formula	system	functional	remark	surface reaction energy ΔE, each adsorbate in its own cell [eV]
AlH2(acac)* to AlH(acac)* + H* conversion on the (110) surface of molybdenum	acac: acetylacetonate	r2SCAN+rVV10//rev-vdW-DF2	this method puts whole depositions too far uphill	-0.43